α-silicon nitride, Mn interstitial by r2SCAN (remark: a lower state may be missing) => local magnetic moment on the Mn atom in charge state -3, within its PAW sphere 2.14 Bohr magnetons